{"compound": "wurtzite AlN", "system": "hydrogen-zirconium pair (H_i–Zr_Al), charge +1, spin 1/2, about Cs symmetry, nucleus: N with 4 Al at 1.90 to 1.92 Å and 1 H at 2.04 Å, 2.04 Å from the atom with the most spin, mean of 2 alike", "method": "hybrid DFT (HSE06)", "remark": "this charge is never the stable one", "isotropic ¹⁴N hyperfine coupling a [MHz]": 13.5, "axial ¹⁴N hyperfine coupling b (A∥ = a + 2b) [MHz]": 4.54, "quadrupole coupling eQVzz/h of ¹⁴N [MHz]": 0.39, "field-gradient asymmetry η": 0.31, "net spin on the atom (in its Voronoi cell) [electrons]": 0.083, "net s spin on the atom (in its PAW sphere) [electrons]": 0.006}
{"compound": "wurtzite GaN", "space_group": "P6_3mc, no. 186", "system": "substitutional beryllium impurity at the gallium site, charge 0, spin 1/2, about C3v symmetry, nucleus: N with 1 Be at 1.71 Å and 3 Ga at 1.95 to 1.97 Å, 3.31 Å from the atom with the most spin, mean of 3 alike", "method": "hybrid DFT (HSE06)", "isotropic ¹⁴N hyperfine coupling a [MHz]": 1.42, "axial ¹⁴N hyperfine coupling b (A∥ = a + 2b) [MHz]": 1.09, "quadrupole coupling eQVzz/h of ¹⁴N [MHz]": -0.87, "field-gradient asymmetry η": 0.71, "net spin on the atom (in its Voronoi cell) [electrons]": 0.018, "net s spin on the atom (in its PAW sphere) [electrons]": 0.001}